crystal, case, functional, remark, result
"amorphous mixed oxide of indium, gallium and zinc in the atomic proportions 10:1:1", "In atom (bonded to 6 O; 3.05 Å from the defect) at interstitial H (charge -1; as a hydroxyl; nearest metals In at 2.7 Å, In at 2.8 Å, In at 2.8 Å, In at 3.0 Å and In at 3.0 Å)", LAK on r2SCAN geometries, "such values missed their lab check, which had only other elements; a learned potential made the glass; metals trap two of the electrons, and in HSE06 such forms are almost never as stable as charge +1; includes a lasting rearrangement of the glass", indium-115 quadrupolar coupling C_Q -298 MHz
SiH3N(CH3)2 adsorbed on Si-terminated Mo3Si(110) precovered with 14.8 F per nm², 1.35 nm² cell, rev-vdW-DF2, this method missed its lab check on clean surfaces; the surface itself rearranges; the layer rearranges into a lower form than its reference; an adsorbed state may be short-lived; it may split as it lands; may include a further rebuilding of the surface, E_ads (negative if bound) -0.61 eV